tetragonal V5W4 (No. 139), substitutional manganese on the vanadium site (Mn_V) (8-fold site), 1 in 15
functional: HSE06 hybrid DFT
density of states within about 0.4 eV of the Fermi level: 0.770 states/eV per atom